DFT results

## a CuInP2S6-type monolayer of CuInP2Se6, at +4% biaxial strain, uniform polarization reversal at fixed lattice
DFT-PBEsol results
remark: not checked against measurements
switching barrier: 130.65 meV per 10-atom cell